{"compound": "rubidium dihydrogen phosphite(010) surface", "space_group": "No. 14", "system": "a half-occupied layer of H termination above O (out of H₂O), RbO, P, O, 2 H (out of H₂O), O, a half-occupied layer of H and RbO", "method": "r²SCAN", "Δz of surface H (positive away from the slab center) [Å]": 0.09}
{"compound": "NiTi₃S₆(0001) surface", "space_group": "No. 148", "system": "a half-occupied layer of Ni termination above 3 S", "method": "r²SCAN", "Δz of surface Ni (positive away from the slab center) [Å]": -0.67}